Calculated properties

| compound | space group | system | theory | remark | result |
|---|---|---|---|---|---|
| InAlS2 | I4/mcm | - | r²SCAN | - | volume per atom 22.8 Å3/atom |
| Mg5Rh6Bi | - | (010) film, about 13 Å thick ({110} on the underlying cubic axes), with Li for the outermost Mg | HSEsol | - | mean density of states in a window of roughly ±0.2 eV centred on EF 0.424 states/eV per atom |
| Ra2LaOsO6 | Fm-3m | (110) slab, 6.1 Å slab | PBEsol+SOC | not the ground state | EA 2.70 eV |
| YRh2GaSi | P4/nmm | Ga_i^{0}, supercell size: 30 atoms, reference: pure elements | rev-vdW-DF2 | doubtful: it includes the strain energy of another functional's geometry | E_form 2.23 eV |
| Ti3RhPt2 | P4/mmm | - | HISS | - | calculated bandgap energy 0.00 eV |
| Sr3ScTi2O9 | P-3m1 | F_O (next to 2 Ti), 1 of 18 replaced | SCAN+rVV10 | doubtful: it includes the strain energy of another functional's geometry | substitution energy E_sub -3.26 eV |
| ZrCuSn | P-6m2 | (11-20) slab, 6.6 Å slab | HSE06 | - | work function Φ 4.13 eV |
| LaYAsSb | R3m | - | AM05 | - | mean density of states in a window of roughly ±0.2 eV centred on EF 0.153 states/eV per atom; mean Fermi velocity ⟨vF⟩ 5.706 10⁵ m/s |
| ScZrTaO6 | P42nm | (100) surface, 7.2 Å film | r²SCAN+D3(BJ) | - | EA 4.04 eV |
| Mg2SiTe4 | I-42m | Ga_Si, 1 of 8 replaced | r²SCAN | - | substitution energy E_sub 0.21 eV |
| Ba2TiRuO6 | I4/mmm | - | BLYP | - | mean density of states in a window of roughly ±0.4 eV centred on EF 0.301 states/eV per atom; near-EF spin polarization -50.70 %; maximum local spin moment 1.295 Bohr magnetons |
| Fe3Co4 | I4/mmm | neutral Co vacancy (14-fold site), 35-atom cell, Fe-rich | r²SCAN | - | E_form 1.65 eV |
| YbCuSb | P63mc | (11-20) slab, 6.7 Å slab | r²SCAN | 4f levels left out | EA 3.75 eV |
| PbCd3S4 | Cm | (010) slab, 4.2 Å slab | LDA | - | E_vac − E_VBM 5.92 eV |
| Mg3Y2Cu | R-3m | Fe_Cu, 1 of 4 replaced | HSE06 | doubtful | net spin magnetisation per cell 2.861 Bohr magnetons |
| CuInGa3 | P21/m | (010) surface, 5.8 Å film | HSEsol | - | calculated bandgap energy 0.00 eV |
| LaTa2Ru3 | P4/mmm | (110) slab, 6.6 Å slab | r²SCAN+SOC | - | work function Φ 3.80 eV |
| Hg5Se3Te2 | Imm2 | - | PET-OMAD-S+D3(BJ) (machine-learned potential) | - | ΔHf -0.09 eV per atom |
| MnAlB | C2/m | (010) slab, 5.8 Å slab | PBEsol | - | surface energy σ 2.68 J/m2 |
| TlFeBr3 | Pnma | (001) surface, 15.1 Å film | optPBE-vdW | - | net spin moment 0.80 μB per atom |
| SrCaNI | P63mc | S_I, 1 of 8 replaced | optB86b-vdW | - | net spin magnetisation per cell 1 Bohr magnetons; maximum local spin moment 0.217 Bohr magnetons |
| CsSnTe2S | P-1 | Sb substituting for S, 1 in 6 | r²SCAN | - | substitution energy E_sub 2.06 eV |
| ilmenite-type zinc metagermanate | - | - | rMS-RPBEl | - | ΔHf -1.40 eV per atom |
| ScTlGeCl6 | - | (11-20)-oriented film, ~10 Å thick, indexed on the ordered crystal's axes, outermost Cl replaced by Br | PBEsol | - | mean nearest-neighbor separation 2.499 Å; thickness excluding van der Waals radii 9.845 Å; distance from a substituted site to the nearest host atom in the film 2.524 Å |